Formula, Space group, System, Theory, Remark, Result
dissociation of TaCl3(OH)⁻ into TaCl2(OH)⁻ and Cl in the gas phase, -, -, ωB97M-V//ωB97X-D3(BJ), not checked against measurements; spin-contaminated, dissociation energy at 0 K 4.99 eV
short-circuited SrRuO3/PbTiO3/SrRuO3 (001) capacitor with a tetragonal P4mm film and RuO2-terminated electrodes, -, "17 cation planes thick, ending in PbO, cubic perovskite SrRuO3 strained to fit the film, abrupt single-domain model, with Ba in place of all the outermost cations at its top interface, at the bottom electrode", spin-polarized r2SCAN+rVV10 on geometries relaxed without spin, "the same calculation in r2SCAN+rVV10 missed its lab check; carriers spilled into the film in r2SCAN+rVV10, so barriers and fields reflect a pinned band edge, not the interface; sensitive to spin; a band edge is near the Fermi level in r2SCAN+rVV10, so carriers may spill into the film; includes any change in the interface's bonding", ΔΦB for electrons (P away from electrode − P toward electrode) 0.96 eV
aqueous cleavage of the Si-O bond of Si(CH3)2-O in the ring Si(CH3)2O(SiH2O)2 (a cluster model of a low-k organosilicate) by F⁻, -, "3 extra explicit H2O, [etchant] = 1 M, associative pathway", ωB97M-V/SMD//B3LYP-D4, this method missed its lab check; the change with temperature is unreliable, "overall free-energy barrier ΔG‡ (80 °C, largest climb from the reactants or any earlier minimum) 75.4 kJ/mol; common logarithm of the transition-state theory (TST) rate per bond per second in 1 molar etchant at 80 °C 1.7"
adsorbed CH3OH on Al-terminated Al3Ta(110), -, -, rev-vdW-DF2, this method missed its lab check, "energy of adsorption (negative = exothermic) -0.74 eV; ΔEf (vs. CH4(g), H2O(g), H2(g)) 0.43 eV"
amorphous InGaZnO4 quenched at 3 K/ps, -, "O atom (bonded to 2 Ga and 2 Zn; 3.33 Å from the defect) at an O vacancy holding one H (charge -1; as H on metal; the missing O was bonded to 1 In and 2 Ga; nearest metals Ga at 1.6 Å, In at 1.6 Å, Ga at 2.2 Å, In at 3.1 Å and Ga at 3.6 Å)", LAK on r2SCAN geometries, "such values missed their lab check; a learned potential made the glass; metals trap two of the electrons, and in HSE06 such forms are almost never as stable as charge +1", ¹⁷O NMR quadrupolar coupling parameter C_Q -1.82 MHz
amorphous HfO2 with 6.7 OH per nm², -, "reaction C3H9Si* + H2O → C3H10OSi + H* at a full inhibitor layer of (dimethylamino)trimethylsilane (bound by SiMe3(NMe2) + H* → SiC3H9* + C2H7N; 2.5 per nm²), 1.19 nm² cell, gas at 10 Pa", transition-state theory on ωB97M-V//r2SCAN+rVV10, r2SCAN+rVV10 missed its lab check on layers' densities and losses; a higher saddle may lie on the way; one patch of a glass that a learned potential made; with estimated vibrations, "log10 k_fwd (k_fwd in s⁻¹, adsorbed reactant) at 250 °C -5.9"
gas-phase dissociative ionization e⁻ + TiCl(OMe)2 → TiCl(OMe)⁺ + OCH3 + 2 e⁻, -, -, ωB97M-V//ωB97X-D3(BJ), "not checked against measurements; unsure, as CCSD(T) disagrees", thermodynamic threshold (T = 0 K) 11.65 eV
B at the Σ9 (221)[1-10] symmetric tilt grain boundary in fcc Rh, -, "interstitial solute, N/A = 4.62 nm⁻²", DFT-r2SCAN, -, closest B-Rh approach 2.10 angstrom; B solute Bader net charge 0.21 e; expansion normal to the boundary relative to the clean boundary 0.17 angstrom
a-SiO2 with a Si-CH3 coverage of 4.1 nm⁻², -, "reaction MoCl5 → MoCl4(CH3)* + Cl* (in which the surface's Si-C bond parts, with what it took from the surface in brackets), 1.45 nm² surface unit cell", HSE06-D3(BJ)//r2SCAN+rVV10 with a ωB97M-V cluster correction, not checked against measurements; may include the release of crowding strain; one patch of a glass that a learned potential made; the slab may have a lower form, E(adsorbed products) − E(separated reactants) -0.80 eV
A-La2O3, -, "N_O-v_La associate, q = +2, 4-fold coordinated O site, host O–La bond lengths 2.37–2.45 Å", DFT-r2SCAN, "such values missed their lab check, which had only other elements", La 3d binding energy shift relative to defect-free bulk in the initial-state approximation (single atom 4.7 Å from the defect centre) 0.32 eV
Al(C2H5)Cl2 adsorbed on Al-terminated theta-CuAl2(001), -, -, rev-vdW-DF2, this method missed its lab check, "energy of adsorption (negative = exothermic) -1.70 eV; reaction energy to form it from solid aluminum and gaseous CH4, HCl and H2 -2.45 eV"
surface reaction Ir(cyclo[CCHCHCHCH])(ads) → Ir(ads) + cyclo[CCHCHCHCH](ads) on IrAl(110) (Al/Ir termination), -, -, rev-vdW-DF2, this method puts whole depositions too far uphill, "reaction energy E_rxn, non-interacting separate adsorbates 1.21 eV"
B_Al + O_N complex at the (10-10)-plane 180° domain wall in wurtzite AlN, -, "IDB* (zigzag) domain wall, defect charge +1, positions (0.333, 0.667, 0) and (0.333, 0.667, -0.5) in units of the non-polar parent lattice vectors, 93 Å² of wall per defect", r2SCAN+rVV10, "not checked against measurements; uncorrected for its images' field, which can attract the wall", "binding energy between defect and domain wall, Eb > 0 for attraction -0.001 eV; energy difference between the two domains (absolute value) 0.596 eV"
Ga2O3 in non-crystalline form, -, one H2 molecule, PBE0-D3(BJ) on r2SCAN+rVV10 geometries, "not checked against measurements; a learned potential made the glass; for the intact gas, which may also react with the glass; in some cells a lower site may be missing", "median Ea for diffusion (highest transition state on the easiest route through the glass vs. the most stable site, n = 5 cells) 1.80 eV"
rock-salt TiC, Fm-3m, "(001)-oriented single crystal, current in the (001) plane at 90° to [110], completely diffuse boundary scattering at the surfaces", r2SCAN + a Boltzmann size-effect model, not checked against measurements; its bulk resistivity comes from a calculation that missed its lab check, square-wire resistivity at 295 K and 5 nm linewidth 59.1 uOhm cm; square-wire resistivity at 295 K and 10 nm linewidth 35.6 uOhm cm; square-wire resistivity at 295 K and 20 nm linewidth 23.4 uOhm cm
Ru, P63/mmc, "adsorbed atomic N on the (0001) surface, unreconstructed, with the B step (close-packed, with a triangular microfacet), on the vicinal (01-19) surface with terraces 10.5 Å wide on average, between A and B steps in turn, one N per 8.1 Å of step, with N at the step, in an hcp hollow, bonded to 1 Ru of the step's edge and 2 Ru of the terrace", DFT-PBEsol, -, "height relative to the unrelaxed step edge 0.96 angstrom; signed horizontal distance from the ideal, unrelaxed step edge (downhill positive) -1.54 angstrom; d_min(N-Ru) 1.89 angstrom"
amorphous Al2O3 with 7.2 OH per nm², -, "surface Al atom (bonded to 5 O, and to O of the adsorbate; 1.8 Å below the adsorbate-free surface's top heavy atom) beside intact adsorbed Hf(OMe)4, coverage 0.90 per nm²", HSE06 ΔSCF on r2SCAN+rVV10 geometries, "its lab check passed, but had no case like this; one small patch, and a learned potential made the glass; the surface is metastable, as it has a lower form; partly dissociated, with a bond stretched by over 18%; its calibration, in a metal, may not carry over; a bond of the surface opens", "Al 2p3/2 BE (vs. E_vac of the adsorbate-free surface, one-point calibration to experiment) 79.72 eV"
cubic Mo3Al, Pm-3n, exactly stoichiometric, PBEsol + transition-state theory with r2SCAN vibrations, the same calculation in r2SCAN missed its lab check on diffusion in compounds; a lower path may exist, "activation energy for net-transport (non-tracer) diffusion of whole formula units at 300 °C 7.21 eV; log10 D of whole formula units (D in cm²/s, net transport, not tracer) at 100 °C -94.0; log10 D of whole formula units (D in cm²/s, net transport, not tracer) at 300 °C -60.0; log10 D of whole formula units (D in cm²/s, net transport, not tracer) at 400 °C -50.6"
bare Mo(110) surface, -, "reaction MoOCl4 → MoCl4* + O* at a full inhibitor layer of butanal (bound by butanal → C4H7O* + ½ H2; 5.9 per nm²), 1.54 nm² surface unit cell", optB88-vdW//r2SCAN+rVV10, not checked against measurements; an unconfirmed saddle; its electronic state is in doubt, "transition-state energy referenced to the reactants at infinite separation 0.25 eV; ETS(inhibited) − ETS(uninhibited), each at its best site 5.85 eV"
Cu self-adatom on Cu(100) with 25 at.% Pt in the outermost layer, -, -, r2SCAN+rVV10, the added element's arrangement is assumed, "nearest-neighbour distance to Cu at the saddle point for the most facile hop 2.26 angstrom; transition-state height above the clean surface's topmost atom, for the lowest-barrier hop 1.71 angstrom; QTAIM (Bader) charge at the saddle point of the lowest-barrier hop 0.12 e; magnitude of the adatom's Hirshfeld spin moment at the transition state of the lowest-barrier hop 0.00 μB"
clean Cu2O(111) surface, -, "ordered monolayer of the carboxylic acid C13H10O2 (R-COOH → RCOO* + H*, R = biphenyl-4-yl, H* on a surface anion), 3-molecule cell, 4.84 molecules/nm²", rev-vdW-DF2, "not checked against measurements; a non-stoichiometric surface may be more stable; not every molecule is bonded to the surface; protons moved, so the layer isn't quite the equation's product; includes a rearrangement of the surface", "ΔE_rxn per molecule (vs uncoated surface + gas, negative if favourable) -1.91 eV; reaction energy per unit area relative to the uncoated surface and gas-phase molecules (negative = favorable) -9.2 eV/nm²"
"adsorbed SiF2 on clean Pnma NiSi(010), with b the shortest cell edge", -, molecularly adsorbed at 0.89 per nm², vdW-DF2, "the thin slab distorts; the surface is metastable, as it has a lower form; at best metastable, as a reacted form is lower in r2SCAN+rVV10", shortest Si–Si adsorbate–surface bond 2.38 angstrom
single Ag atom adsorbed at the B step edge (triangular microfacet) of Co(0001), -, -, transition-state theory on r2SCAN+rVV10 with RPBE's prefactor, "this method missed its lab check on barriers; the prefactor is assumed, and may be tenfold off", step-down rate per path via exchange with a step-edge atom at 25 °C 3.7e+06 s⁻¹; step-down rate per path via exchange with a step-edge atom at 100 °C 4.4e+07 s⁻¹; step-down rate per path via exchange with a step-edge atom at 250 °C 7.6e+08 s⁻¹; step-down rate per path via exchange with a step-edge atom at 400 °C 3.6e+09 s⁻¹
Σ5 (110)/(7-10)[001] asymmetric tilt grain boundary in diamond-cubic Si, -, -, DFT-r2SCAN, "from thin grains and few k-points, so it can be tenths of an eV off", topmost occupied level with respect to the bulk VBM -0.06 eV; lowest unoccupied level relative to the bulk conduction band minimum 0.09 eV